First-principles data

V_O at the 180° (100) DW in polar o-phase HfO2 (Pca2_1), with the tetragonal pattern reversed and the polar layers in register, charge +2, defect at (0.25, 0.25, 0.25) of the non-polar parent's cell, 4-fold O site, one defect per 51 Å² of wall / PBEsol on r²SCAN+rVV10 geometries (remark: not checked against measurements; uncorrected for its images' field, which can attract the wall) / absolute value of the defect energy difference between the two domains: 0.005 eV